First-principles data

| Formula | Case | Method | Remark | Energy relative to the polar form [meV per 8-atom cell] |
|---|---|---|---|---|
| single layer of NbOI2-type NbOBr2 | in a form with the cell's two metals shifted opposite ways, on the polar form's lattice | r²SCAN+rVV10 | not checked against measurements | 7.07 |